Calculated properties

| compound | symmetry | case | functional | remark | result | observed |
|---|---|---|---|---|---|---|
| CuC2N2Te2 | - | nanosheet | DFT (LDA) | doubtful | work function φ 4.24 eV | - |
| SrCaAsCl | Pmmm, No. 47 | - | DFT-PBEsol | - | frequency of the lowest Γ-point optical mode (negative values denote imaginary frequencies) 55.20 cm^-1 | - |
| Al2O3 | R-3, No. 148 | - | revPBE | doubtful: it includes the strain energy of another functional's geometry | formation enthalpy -2.78 eV atom⁻¹ | Al2O3 (corundum, R-3c): formation enthalpy = -1675.7 kJ/mol, or -3.4735 eV/atom (single crystal, 298.15 K, combustion calorimetry) |
| SrLa2Sn3O9 | P-3m1 | at 2.5 GPa | DFT-PBEsol | - | cell volume per atom 14.1 Å^3/atom | - |
| NaNdS2 | R-3m, No. 166 | under biaxial strain of -1% in the (0001) plane | DFT-PBE | - | cell volume per atom 24.2 Å^3/atom | - |
| Co6Pd | C2/m | -1% biaxial strain in the (100) plane | DFT-PBE | - | net magnetic moment μ 1.47 μB/atom | - |
| BiSe3 | P4/mmm, No. 123 | - | PBE+D3(BJ) | - | B_0 65 GPa | - |
| Sc2RuBiO6 | R3, No. 146 | - | SevenNet-0 (machine-learned potential) | - | G_VRH 37.76 GPa; Hill-averaged Young's modulus 103.4 GPa; elastic modulus C11 188.1 GPa; elastic modulus C12 120.5 GPa; elastic modulus C13 105.0 GPa; elastic modulus C33 154.4 GPa | - |
| KLiAgI3 | Pmm2 | - | DFT-PBEsol | - | a 4.379 Å; lattice parameter b 4.412 Å; c-axis length 10.71 Å; mass density 4.290 g cm⁻³; mean nearest-neighbour distance 2.909 Å | - |
| CdBr2 | - | nanosheet | DFT-r2SCAN | - | theoretical minimum direct energy gap 3.686 eV | - |
| LuLaTe6 | - | sheet, -2.4% biaxial strain in its plane | DFT-r2SCAN | doubtful | work function φ 4.69 eV | - |
| GaSbS3 | C2/m | - | PBE+D3(BJ) | - | mass density 4.189 g cm⁻³; mean nearest-neighbour distance 2.404 Å; a 14.44 Å; lattice parameter b 3.507 Å; c-axis length 10.05 Å; lattice parameter β (conventional cell) 116.3 deg | - |
| cubic PbTiO3 | - | - | GW (G₀W₀@PBE) | - | theoretical band gap 2.82 eV | - |
| PdPt3 | P4/mmm | - | PW91 | - | cell volume per atom 15.6 Å^3/atom | - |
| NiRu | P4/mmm, No. 123 | - | DFT-r2SCAN | - | cell volume per atom 12.0 Å^3/atom | - |
| ordered W0.5Mo0.5 | Cmme, No. 67 | - | DFT-PBE | - | cell volume per atom 16.1 Å^3/atom | - |
| LiMo3Se6 | P-3m1, No. 164 | - | GFN1-xTB (tight binding) | doubtful: it relaxed to a cell whose proportions differ from the given one's by over 8% | B_0 52 GPa | - |
| tetragonal ZrO2 | - | - | DFT-PBEsol | - | theoretical band gap 3.98 eV | band gap = 5.8 eV (tetragonal) |
| BeAu2 | I4/mmm | - | DFT-PBE | - | density of states N(E) averaged over approximately E_F ± 0.2 eV 0.245 states/eV per atom; average band velocity magnitude at E_F 11.08 10⁵ m/s | - |
| Ti4Al2CN | P-3m1 | - | DFT-PBEsol | - | cell volume per atom 13.3 Å^3/atom | - |
| ordered W0.5Mo0.5O3 | Fm-3m, No. 225 | - | PET-OMAD-S (machine-learned potential) | - | cell volume per atom 13.7 Å^3/atom | - |
| CdZn2Se3 | P3m1, No. 156 | uniaxial strain ∥ [11-20]: +1.5%, transverse dimensions constant | DFT-r2SCAN | - | directionally averaged hole effective mass (harmonic mean) 0.359 m₀; strain energy per atom 1.490 meV atom⁻¹; uniaxial stress (tension positive) 1.277 GPa | - |
| Sr2InNbO6 | Fm-3m | - | PBE0 | - | theoretical minimum direct energy gap 6.100 eV | - |
| TiSiC2 | P6_3mc, No. 186 | ε_[0001] = +0.8%, uniaxial | DFT-PBEsol | - | average lateral strain -0.218 % | - |